Calculated properties

[transition-state theory on rev-vdW-DF2//r²SCAN+rVV10] clean Cu(111), reaction Cu(hfac)2 → Cu(hfac)* + hfac* (Cu(hfac)2 = bis(hexafluoroacetylacetonato)copper) at a full inhibitor layer of aniline (bound by aniline → C6H6N* + ½ H2; 5.4 per nm²), 1.48 nm² cell, gas at 10 Pa (remark: not checked against measurements; a lower path may exist; an inhibitor lifts off the surface, over an unknown barrier; crowded by its periodic images; from a constrained structure, not a true saddle; includes a rearrangement of the surface; the inhibitors move aside, over an unknown barrier; with estimated vibrations): log10 k_fwd (k_fwd in s⁻¹, adsorbed reactant) at 250 °C = -52.2